Formula, Space group, Theory, Remark, Enthalpy of formation [eV/atom]
La2Ni, No. 12, TM, doubtful: it includes the strain energy of another functional's geometry, -0.14